DFT results

compound; space group; theory; remark; highest phonon wavenumber at q = 0 (without LO–TO splitting) [cm^-1]
HfZrN; Cmmm; HSE06 hybrid DFT; without LO-TO splitting; 570